Q: What does BEEF-vdW give for the Ag_i^0 defect in Fr2AgAuCl6 (space group I4/mmm, tetragonal) (30-atom supercell) (remark: doubtful)?
A: The total magnetic moment per cell is 0.000 μB and the largest local spin magnetic moment μ_spin is 0.003 μB.